{"formula": "orthorhombic ReMo3Te8", "sg": "Pmm2", "case": "point defect v_Mo^{0} (site 3 of 3), 24-atom cell", "xc": "rVV10", "average DOS within approximately ±0.4 eV of the Fermi level [states/eV per atom]": 0.569}
{"formula": "ZrO2", "sg": "Pca21", "case": "(100) surface, 13.1 Å film", "xc": "r2SCAN+rVV10", "remark": "doubtful: the cells may differ in a second way, such as a distortion that only some of them made, so their differences needn't come from the stated change", "surface energy σ [J/m^2]": 1.8, "observed": "ZrO2 (monoclinic, P21/c): mean surface energy = 2.9 J/m² (surface enthalpy, hydrated surface, averaged over facets, calorimetry on nanoparticles)"}
{"formula": "Mg6CdZnSe8", "sg": "Cmmm", "case": "Cu substituting for Mg (site 2 of 2), 1 in 12", "xc": "DFT-LDA", "remark": "doubtful", "total spin magnetic moment of the cell [μB]": 0.243, "maximum local spin moment [μB]": 0.072}
{"formula": "orthorhombic Al2InAs3(010) surface", "sg": "Imm2", "case": "18.7 Å film", "xc": "DFT (PBE)", "surface energy σ [J/m^2]": 0.7}
{"formula": "monoclinic Sn4Ni3", "sg": "C2/m", "xc": "optB88-vdW", "average DOS within approximately ±0.2 eV of the Fermi level [states/eV per atom]": 0.465}
{"formula": "zincblende indium(III) phosphide", "xc": "DFT (PBEsol)", "cell length a [angstrom]": 5.869, "D_calc [g/cm^3]": 4.789, "average nearest-neighbor distance ⟨d_NN⟩ [angstrom]": 2.542, "minimum nearest-neighbour distance [angstrom]": 2.542, "observed": "a = 5.869 Å (cubic), density = 4.8 g/cm³ (given as specific gravity)"}
{"formula": "rhombohedral FeNi(10-10) surface", "sg": "R-3m", "case": "3.6 Å film", "xc": "DFT (PBEsol)", "average DOS within approximately ±0.2 eV of the Fermi level [states/eV per atom]": 1.185, "spin polarization ratio near the Fermi energy [%]": -69.80, "maximum local spin moment [μB]": 2.806}
{"formula": "WMoSTe3", "sg": "Pmn21", "xc": "PET-OMAD-S+D3(BJ) (machine-learned potential)", "bulk modulus [GPa]": 68}
{"formula": "HfZrSi2O8", "sg": "Pm", "xc": "r2SCAN+D3(BJ)", "remark": "doubtful", "average electron effective mass [mₑ]": 1.96}
{"formula": "rhombohedral yttrium monochloride (YCl)", "sg": "R-3m", "case": "2D sheet, 3 layers", "xc": "DFT-LDA", "average DOS within approximately ±0.2 eV of the Fermi level [states/eV per atom]": 1.569}
{"formula": "MoVS2Se2", "sg": "P3m1", "case": "Bi substituting for Mo, 1 in 4", "xc": "PBE+D3(BJ)", "cell length a [angstrom]": 3.336, "lattice constant c [angstrom]": 11.79, "mean dopant-site bond length (CN = 6) [angstrom]": 2.690, "relative change in mean atomic volume [%]": 4.612}
{"formula": "triclinic Li2Sb2SeS3", "sg": "P1", "xc": "WC", "remark": "doubtful: it includes the strain energy of another functional's geometry", "mixing energy relative to LiSbS2 and LiSbSe2 in the C2/c structure [meV per atom]": 8.922}
{"formula": "monoclinic ordered CaI1.25Br0.75", "sg": "Cm", "xc": "PET-OMat-S (machine-learned potential)", "shear modulus (VRH average) [GPa]": 6.97, "Young's modulus (Voigt–Reuss–Hill average) [GPa]": 17.00, "highest Γ-point phonon frequency of the simulation cell [cm^-1]": 195.7, "mixing energy relative to CaBr2 and CaI2 in the Pnnm structure [meV per atom]": 7.950, "ν_VRH": 0.220, "longitudinal wave velocity of the polycrystalline aggregate [km/s]": 2.321}
{"formula": "BiSbTe3", "case": "neutral Te vacancy (next to 1 Bi and 2 Sb) in a sheet, 20-atom cell", "xc": "HSE06 hybrid DFT", "remark": "doubtful", "E_vac − E_CBM [eV]": 4.4}
{"formula": "α-SnO", "sg": "P4/nmm", "case": "sheet, 4 layers", "xc": "DFT-LDA", "ionization energy [eV]": 4.4, "observed": "SnO (P4/nmm): ionisation energy = 4.65 eV (film, p-type, measured in air, photoelectron spectroscopy in air)"}
{"formula": "monoclinic OsSbSe(010) surface", "sg": "P21/c", "case": "6.3 Å film", "xc": "DFT (PBE)", "remark": "doubtful: it includes the strain energy of another functional's geometry", "surface energy σ [J/m^2]": 1.1}
{"formula": "Ag2InN2I", "sg": "I-4m2", "xc": "DFT (PBEsol)", "cell length a [angstrom]": 4.258, "lattice constant c [angstrom]": 11.40, "D_calc [g/cm^3]": 7.797, "average nearest-neighbor distance ⟨d_NN⟩ [angstrom]": 2.343, "minimum nearest-neighbour distance [angstrom]": 2.198}
{"formula": "rhombohedral Ta2LiNaO6", "sg": "R3", "xc": "r2SCAN meta-GGA", "low-frequency dielectric constant": 17}
{"formula": "tetragonal RuNiCo2Si8", "sg": "P4/mmm", "xc": "PET-OMat-S (machine-learned potential)", "heat of formation [eV/atom]": -0.4}
{"formula": "GaAl4P3As2", "sg": "R3m", "xc": "DFT (PBEsol)", "heat of formation [eV/atom]": -0.5}
{"formula": "tetragonal NiRuSi4(101) surface", "sg": "P4/mmm", "case": "12.8 Å film", "xc": "r2SCAN meta-GGA", "average DOS within approximately ±0.2 eV of the Fermi level [states/eV per atom]": 0.317}
{"formula": "monoclinic Ge5SiP6", "sg": "Cm", "xc": "PET-OMat-S+D3(BJ) (machine-learned potential)", "average volume per atom [Å³ per atom]": 19}
{"formula": "orthorhombic Cd3SeTe2(010) surface", "sg": "Imm2", "case": "13.5 Å film", "xc": "HSE06@PBE", "theoretical minimum vertical band gap [eV]": 1.738}
{"formula": "KIn4", "sg": "I4/mmm", "case": "Hf substituting for K, 1 in 5", "xc": "r2SCAN meta-GGA", "average DOS within approximately ±0.4 eV of the Fermi level [states/eV per atom]": 0.408}